| compound | case | functional | remark | length of the new W-H bond in the product [Å] |
|---|---|---|---|---|
| amorphous HfO$_2$ slab (OH density 6.7 nm⁻²) after WCl$_5$ → WCl$_4$(ads) + Cl(ads) | reaction WCl4* + H2 → WHCl3* + HCl, surface cell area 1.19 nm² | r2SCAN+rVV10 | one patch of a glass that a learned potential made | 1.70 |